{"compound": "phosphorus triiodide (PI3)", "space_group": "P6_3, hexagonal", "method": "r2SCAN+rVV10 shifted to the HSE06 gap", "n_∞": 2.37, "electronic dielectric constant": 5.61, "index of refraction n for 589 nm light": 2.60, "double refraction at long wavelengths": 0.302, "birefringence at 589 nm": 0.359, "lowest photon energy with direct absorption coefficient α_dir ≥ 1 μm⁻¹ [eV]": 2.75}
{"compound": "F3KRb2", "space_group": "Immm, orthorhombic", "method": "r2SCAN shifted to the HSE06 gap", "n_∞": 1.42, "electronic dielectric constant": 2.02, "index of refraction n for 589 nm light": 1.43, "double refraction at long wavelengths": 0.001, "birefringence at 589 nm": 0.001, "constringence": 95}